[non-spin-polarized r²SCAN+rVV10//rev-vdW-DF2 in VASP] the reaction SiHOH* → OH* + SiH* on Mo(110) (remark: the same calculation in rev-vdW-DF2 missed its lab check; these minima needn't be the lowest): forward barrier from the local minimum just before the transition state = 0.258 eV, reverse barrier from the local minimum just after the transition state = 0.901 eV